r2SCAN run on orthorhombic NaTmGeO4 (space group Pnma) finished: rms displacement at 298 K (Ge, a) = 0.065 Å, rms displacement at 298 K (Ge, b) = 0.073 Å, rms displacement at 298 K (Ge, c) = 0.065 Å, rms displacement at 298 K (O, a) = 0.085 Å, rms displacement at 298 K (O, b) = 0.090 Å, rms displacement at 298 K (O, c) = 0.083 Å
r2SCAN run on tetragonal ZrSiTe (space group P4/nmm) finished: plasma energy (a) = 4.2 eV, plasma energy (c) = 1.1 eV
r2SCAN run on α-BeSO4, at a temperature of 300 K finished: frequency below which heat is carried (50%) = 106 cm-1, frequency below which heat is carried (90%) = 232 cm-1
r2SCAN+rVV10 run on orthorhombic CdZn4Te4S (space group Imm2), at a temperature of 300 K finished: frequency below which heat is carried in 100 nm grains (50%) = 45 cm-1, frequency below which heat is carried in 100 nm grains (90%) = 94 cm-1